Calculated properties

Compound, Symmetry, Functional, Remark, Magnetization M [μB/atom]
Pb₄S₅Sn, I4/mmm, r2SCAN+rVV10, -, 0.0
Au₂Ge, Cmmm, r2SCAN, -, 0.0
Sc2CuSi2, P4/mbm, r2SCAN, -, 0.0
Ir₁₆SbSi₁₅, Cm, r2SCAN, -, 0.0
SrPb3S4, Cmmm, r2SCAN+rVV10, -, 0.0
BHf₅Sb₃, P6₃/mcm, r2SCAN, -, 0.0
D023 HfAl3, I4/mmm, PBEsol, -, 0.0
Al₁₅C₈InS₈, C2, r2SCANh, -, 0.0
CoMg₃₀MnO₃₂, P4/mmm, r2SCAN+U, the magnetic order is undecided, 0.0
AlCo₄Fe, P4/nmm, r2SCAN, -, 1.6
Ba₇Cu₂₄O₃₂Sr, Fmmm, r2SCAN+U, -, 0.0
GdI₆K₂Tl, C2, r2SCAN, the magnetic order is undecided, 0.7
Ba₁₅O₄₈SrTi₄Zr₁₂, Cm, r2SCANh, -, 0.0
9R-barium manganite, R3̄m, HSE06, -, 0.0
GeHfHo, P4/nmm, LDA, 4f moments left out, 0.0
F₅TlZr, P2₁/c, r2SCAN, -, 0.0
As₁₆Be₈Sn₇Zr, I4̄, r2SCANh, -, 0.0
Nb₂O₁₄Ti₅, Cmmm, r2SCAN, -, 0.1
FeNaO₄Sn, Pmc2₁, r2SCAN+U, -, 0.0
Ca2As2O7, P-1, r2SCAN, -, 0.0
Li4WO5, I4, r2SCAN, -, 0.0
Sc3MgIn, I4mm, r2SCAN+rVV10, -, 0.2
Ag₂MgSe₄Si, Pmn2₁, r2SCAN+rVV10, -, 0.0
Ag₂AlInSe₄, I4̄, HSE06+D3, -, 0.0
Bi3Se2S2, C2/m, PBEsol, -, 0.0
Na2HfTeO6, R-3, HSE06, -, 0.0
BaSiO3, R-3m, r2SCAN, -, 0.0
Cu₂In₂S₃Se, C2, HSE06, -, 0.0
HfNi12Ga3, Im-3m, r2SCAN, -, 0.2
DyInPt, P6̄2m, r2SCAN, 4f moments left out, 0.0
Fe₇Os, Im3̄m, r2SCAN, -, 2.4
CuFe₄Ti₅, P4/mmm, r2SCAN, the magnetic order is undecided, 0.0